Calculated properties

revPBE predicts that cubic ZrV [Pm-3m] (remark: doubtful: it includes the strain energy of another functional's geometry) has an energy of mixing from V and Zr in the Im-3m structure of 114.4 meV/atom.